First-principles data

compound; symmetry; system; theory; result
Al₂Ge₂O₇; P2₁/c, No. 14; (0 1 0)-oriented surface, 9.6 Å slab; HSE06; electron affinity (EA) 4.2 eV
intermetallic Ni₂Al₅; C2/c, No. 15; (0 0 1)-oriented surface, 13.2 Å slab; r2SCAN; WF 4.5 eV